First-principles data

According to DFT (PBEsol), ZrTa2Ru6In3 in Cmmm has a cell volume per atom of 16.0 A^3/atom.
According to r²SCAN+D3(BJ), rhombohedral S₃SnZn in R-3, #148 has a cell volume per atom of 21.2 A^3/atom.